{"formula": "In₄MnZnS₈", "sg": "Cm, #8", "xc": "r2SCAN+rVV10", "heat of formation [eV per atom]": -0.78}
{"formula": "Ti₅ZrN₆", "sg": "C2/m, #12", "xc": "DFT-r2SCAN", "Wulff shape elongation": 1, "ECS flatness": 1.001, "fraction of the Wulff shape covered by the predominant {hkl} family [%]": 67, "surface energy weighted by Wulff facet area fractions [J m⁻²]": 1.47, "energy of formation of a 5 nm nanocrystal [eV per atom]": -1.770, "particle sphericity from the Wulff construction": 0.81}